Calculated properties

When the band of the bend of OH bonded to Ga and In (the lower in wavenumber of 2 such; one mode per cell) at the reacting site after the step O-GaMe2* + H2O → O-GaMe(OH)* + CH4 (earlier: GaMe3 binds at O-H and loses Me as CH4) on amorphous InGaZnO4 with 6.9 OH per nm² (1.2 nm² cell) is calculated with r2SCAN+rVV10 (remark: one small patch, and a learned potential made the glass; the product may have lower forms), the share of the named motion in the band is 62 %.